Calculated properties

transition-state theory on RPBE//r2SCAN+rVV10 predicts that the etch step (*Si)2(*SiH)SiF + HF(g) → (*Si)2SiF2 + *SiH2 (HF breaking the Si-Si dimer bond; biaxially strained by +2%) on (2×1) Si(100) with one hydrogen atom chemisorbed on each atom of the surface dimers (1.23 nm² slab model) (remark: r2SCAN+rVV10 missed its lab check on barriers) has a log10 of the rate of passage through the TS in s⁻¹ per free site from the gas-phase reactant at 1 Torr and 25 °C of -19.5, a log10 of the rate of passage through the TS in s⁻¹ per free site from the gas-phase reactant at 1 Torr and 250 °C of -9.8 and a log10 of the rate of passage through the TS in s⁻¹ per free site from the gas-phase reactant at 1 Torr and 600 °C of -4.5.